Formula; Symmetry; Case; Theory; Remark; Typical distance from N to the nearest N [Å]; Typical distance from N to the nearest Mo [Å]; Typical distance from Mo to the nearest Mo [Å]
tetragonal Mo₂N; I4₁/amd; random distribution of nitrogen vacancies, concentration 19% on the nitrogen sublattice, 6.2 per 100 sites overall; DFT-PBEsol; "the perfect host distorts too; even the perfect host changes shape in PBEsol, so it may not keep this structure"; 2.83; 2.08; 2.71